When the band of the antisymmetric deformation of CH3 bonded to Ge (2 modes per cell) at the reacting site after the step SiH3CH3(g) → SiH3* + CH3* (at neighbouring atoms of two dimers in one row (bare Ge and bare Ge)) on otherwise H-covered Si(001)-2×1 (2.4 nm² cell) is calculated with rev-vdW-DF2 (remark: not checked against measurements; the product may have lower forms), the integrated IR absorption intensity per cell, polarised along the surface normal is 1.9 km/mol.
We ran PBEsol on the band of the Si-O stretch of O bonded to Hf and Si (mixed with the motion of the slab's own bonds; one mode per cell) at the reacting site before the step O-H* + O-HfCl3* → (O)2HfCl2* + HCl (earlier: HfCl4 binds at O-H and loses Cl as HCl) on amorphous SiO<sub>2</sub> surface carrying 4.1 × 10¹⁴ OH/cm² (supercell cross-section 1.5 nm²) (remark: not checked against measurements; one small patch, and a learned potential made the glass; rough, from few k-points) and found that its IR band intensity per simulation cell (sum over both field directions parallel to the surface) is 510 km/mol.
We ran PBEsol on the band of the symmetric N-C stretch of CH3 bonded to N (mixed with the rock of CH3 bonded to N; 2 modes per cell) at the reacting site after the step N-H* + SiMe2(NMe2)2 → N-SiMe(NMe2)2* + CH4 on β-Si3N4(0001) with 6.0 NH2 and 6.0 NH per nm² (1.5 nm² cell) (remark: not checked against measurements; the product may have lower forms; rough, from few k-points) and found that its IR band intensity per simulation cell (sum over both field directions parallel to the surface) is 210 km/mol.